Calculated properties

KAgF₃ in Pnma by PBEsol => density of states within about 0.4 eV of the Fermi level 0.284 states/eV per atom
Pd₂SnTe₃Se₃ in Cm, neutral vacancy on the Pd sublattice (site 1 of 2), supercell size: 27 atoms by MS-B86bl => density of states within about 0.4 eV of the Fermi level 0.458 states/eV per atom
Sc₅Si₆ in P2/m by PBEsol => density of states within about 0.4 eV of the Fermi level 0.445 states/eV per atom
Ca₃Au₄Zn₇ in P1̄ by r²SCAN => density of states within about 0.4 eV of the Fermi level 0.382 states/eV per atom
PdAsO4 in I41md by PBEsol => density of states within about 0.4 eV of the Fermi level 0.327 states/eV per atom, shear modulus (Hill average) 48.60 GPa, Young's modulus (Hill average) 133.6 GPa, elastic constant C11 277.1 GPa, elastic constant C12 45.32 GPa, elastic constant C13 159.4 GPa
Hf₄C₂SbTe in P6̄m2, substitutional Si impurity at the Sb site, site fraction 1/4 by r²SCAN => density of states within about 0.4 eV of the Fermi level 0.317 states/eV per atom
TaTi₅In₂ in I4/mmm by SG4 => density of states within about 0.4 eV of the Fermi level 1.296 states/eV per atom, energy of mixing from Ti3In and Ta3In in the P4/mmm structure -48.31 meV/atom
AuIn in P6₃/mmc by HSEsol => density of states within about 0.4 eV of the Fermi level 0.339 states/eV per atom
Sc₅Co₂Ag in Fmmm, neutral vacancy on the Ag sublattice, supercell size: 32 atoms by PBEsol => density of states within about 0.4 eV of the Fermi level 1.032 states/eV per atom
A15 Ta₃Sn, substitutional Ca impurity at the Sn site, site fraction 1/8 by BLYP => density of states within about 0.4 eV of the Fermi level 0.974 states/eV per atom
MoIr₂Al₈ in Immm, neutral O in an interstitial position, supercell size: 44 atoms by mTASK => density of states within about 0.4 eV of the Fermi level 0.196 states/eV per atom
Pd₃In in Pm3̄m, substitutional Cd impurity at the Pd site, site fraction 1/24 by optB88-vdW => density of states within about 0.4 eV of the Fermi level 0.643 states/eV per atom